Computed values

Formula  Space group  System  Theory  Result
Rb4HfS4  I-42m  at 4 GPa  rMGGAC  calculated smallest direct gap 3.815 eV
monoclinic LuAgSSe  C2/m  -  AM05  mean electron mass 0.84 m_e